α-cristobalite SiO₂ (101) with silanol number αOH = 4.9 nm⁻² (single silanols), O atom (in C6H20HfN3O3Zr; bonded to H and Zr; accepting an H bond from O) of the adsorbed product of the step Zr-O-H* + Hf(NMe2)4 → Zr-O-Hf(NMe2)3* + HNMe2 (earlier: ZrCl4 binds at O-H and loses Cl as HCl, then H2O replaces the grafted group's Cl with OH, releasing HCl (three times)), coverage 0.61 per nm² / r2SCAN ΔSCF on r2SCAN+rVV10 geometries (remark: its lab check passed, but had no case like this; the product may have lower forms) / O 1s core-electron binding energy (CEBE) from the adsorbate-free substrate's vacuum level on a scale anchored to one measured line: 537.80 eV / O 1s binding energy shift relative to the substrate peak: -0.17 eV / O 1s BE shift from the substrate line (initial-state part only): 0.00 eV / O 1s final-state shift vs. the substrate line: -0.17 eV